According to HSE06, a Si vacancy with added 2 H near the interface of pseudomorphic Si0.75Ge0.25 on Si(001) (z = 3.4 Å into Si, with z = 0 at interface 1) (remark: one site in one model; shallow levels aren't counted) has a stable charge state q at EF = EV (Si0.75Ge0.25) of 0.00 e and a stable defect charge state at EF = EC of Si0.75Ge0.25 of -1 e.

According to DD-PBE0 on HSE06 geometries, Al on Si's site next to vanadium (V, which isn't a vacancy) on Si's site in 4H-SiC (P63mc) (4H polytype, charge -1, spin 1/2, on the hexagonal site of Si and the quasi-cubic site of Si, about Cs symmetry) has an integrated spin density summed over all Al sites of 0.00 electrons, an integrated spin density summed over all C sites of -0.05 electrons, an integrated spin density summed over all Si sites of 0.07 electrons and an integrated spin density summed over all V sites of 0.98 electrons.

According to r2SCAN, interstitial Mn in CuAu-ordered GaAlAs2 (P-4m2) (an ordered alloy) (remark: a lower state may be missing) has an unpaired electron count at charge +2 of 5, an unpaired electron count at charge +1 of 4, an unpaired electron count at charge 0 of 3, a m_loc(Mn), q = +2, PAW-sphere projection of 4.08 Bohr magnetons, a m_loc(Mn), q = +1, PAW-sphere projection of 3.71 Bohr magnetons and a m_loc(Mn), q = 0, PAW-sphere projection of 3.14 Bohr magnetons.

At the ωB97M-V//ωB97X-D3(BJ) level, the product complex of the gas-phase abstraction Mo((CH3)3CN)2Cl2 + H → Mo((CH3)3CN)2Cl + HCl (doublet) (remark: not checked against measurements) shows a relative enthalpy at 298 K (vs. separated reactants) of -64.9 kJ mol⁻¹.

At the RPBE ΔSCF on r2SCAN+rVV10 geometries level, an N atom (bonded to 2 C and Si) of intact adsorbed SiH(NMe2)3 on bare cubic TaN(100), distorted (coverage 0.65 per nm²) (remark: not checked against measurements; the thin slab distorts; the surface is metastable, as it has a lower form; the slab is probably too thin, so it may be 0.4 eV off; the hole is probably overscreened in this small cell) shows a N 1s CLS (ref.: N bonded to 2 C and Si in SiH(NMe2)3 gas, WF of adsorbate-free surface added) of -1.13 eV.

According to r2SCAN on r2SCAN+rVV10 geometries, a Pbcn Hf0.5Zr0.5O2 (100) slab in vacuum (5 cation layers) (clean slab, Hf and Zr on alternating planes, indexed to a 4.9 × 5.7 × 5.2 Å bulk cell) (remark: not checked against measurements; it may have no barrier to the lower form; only metastable) has a surface formation energy (mean of both faces) of 2.04 J/m², an energy with respect to the bulk monoclinic (P21/c) phase of 860.9 meV per cation and a magnitude of the vacuum potential step across the slab of 0.00 eV.

At the r2SCAN level, a Ga atom (bonded to 4 O; 2.47 Å from the defect) at an O vacancy holding one H (charge +1; as H on metal; the missing O was bonded to 2 In and 2 Ga; nearest metals Ga at 1.8 Å, Ga at 2.6 Å, In at 2.7 Å, Ga at 3.5 Å and Ga at 3.5 Å) in In-Ga-O in the amorphous phase (In:Ga at. ratio 2:1) (remark: such values missed their lab check; a learned potential made the glass; includes a lasting rearrangement of the glass) shows a ⁷¹Ga quadrupolar coupling constant C_Q of 24.7 MHz and an asymmetry ηQ of the quadrupole coupling tensor of 0.73.

According to r2SCAN ΔSCF on r2SCAN+rVV10 geometries, an N atom (bonded to 2 C and Zr, and to Cu of the surface; one of 3 alike) of intact adsorbed ZrCp(NMe2)3 on clean (111) surface of copper (0.67 nm⁻² coverage) (remark: its lab check passed, but had no case like this) has a N 1s binding energy (referenced to the Fermi level, calibrated to one measured line) of 398.44 eV.

According to PBE0-D3(BJ)//ωB97X-D3(BJ), the gas-phase dissociative ionization e⁻ + Ir(iPr-amd)(C2H4) → Ir(iPr-amd) + C2H4⁺ + 2 e⁻ (iPr-amd: N,N'-diisopropylacetamidinato) (remark: not checked against measurements) has a 0 K thermochemical threshold energy of 12.90 eV.

According to rev-vdW-DF2, H on hfac-precovered Ru(0001) (1.3 hfac nm⁻²) (1.59 nm² cell, hfac: hexafluoroacetylacetonate) (remark: this method missed its lab check on clean surfaces; the clean surface's cell may differ in width) has a change in adsorption energy relative to the clean surface (positive = weaker binding) of 0.01 eV.

According to PBEsol on HSE06 geometries, the N(O)-S(O) associate in monoclinic Ga2O3 (charge 0, spin 1/2, on the O site with 3 Ga at a mean 1.91 Å and the O site with 3 Ga at a mean 1.87 Å, about C1 symmetry, nucleus: S with 3 Ga at 2.19 to 2.28 Å, part of the defect, 3.21 Å from the atom with the most spin) (remark: this charge is never the stable one; the isotropic part lacks core polarization) has an A_iso(³³S) of -0.43 MHz and a ³³S axial hyperfine coupling constant b (where A∥ = a + 2b) of 4.57 MHz.

At the r2SCAN with half a core hole level, an O atom (neighbours In at 2.09 Å (which has 6 O), In at 2.10 Å (5 O), In at 2.11 Å (6 O)) in amorphous In-Ga-Zn-O (In:Ga:Zn = 4:1:1) (undefected host, quenched structure no. 5, broadening width 1 eV, energies corrected to reproduce the experimental peak in ZnO) (remark: not checked against measurements; a learned potential made the glass) shows a cross section at the 1st of 3 maxima in the O K-edge NEXAFS spectrum of 1.18 Mb, an O K-edge XANES peak height (absolute cross section, 2nd of 3 peaks) of 0.88 Mb and an oxygen K-edge X-ray absorption cross section at peak 3 of 3 of 0.96 Mb.